Calculated properties

Task: estimate the WC result for Ge1 Li4 O10 Si3 in P1 (remark: doubtful: it includes the strain energy of another functional's geometry).
Answer: energy of mixing ΔE_mix (reference states: Li₂Si₂O₅ and Li₂Ge₂O₅, both in space group Ccc2) 4.404 meV/atom